Computed values

| compound | symmetry | case | functional | remark | result |
|---|---|---|---|---|---|
| LuNi2Si2 | No. 139 | monocrystalline with (110) top facet, current flow in the plane of that facet and normal to [1-11], zero surface specularity | r2SCAN + a Boltzmann size-effect model | not checked against measurements; its bulk resistivity comes from a calculation that missed its lab check | line resistivity at 295 K (5 nm CD, aspect ratio 1) 40.1 μΩ·cm; line resistivity at 295 K (10 nm CD, aspect ratio 1) 29.0 μΩ·cm; line resistivity at 295 K (20 nm CD, aspect ratio 1) 23.4 μΩ·cm |
| the reaction TaHBr4* → TaBr4* + H* on Al-terminated Al3Ta(110) | - | - | harmonic transition-state theory on r2SCAN+rVV10//rev-vdW-DF2 | the same calculation in rev-vdW-DF2 missed its lab check on barriers | log10 k_fwd (s⁻¹) at 200 °C 7.5; log10 k_fwd (s⁻¹) at 300 °C 8.5; log10 k_fwd (s⁻¹) at 400 °C 9.1; log10 of the site-normalized backward rate constant in s⁻¹ at unit coverages, 300 °C 8.5 |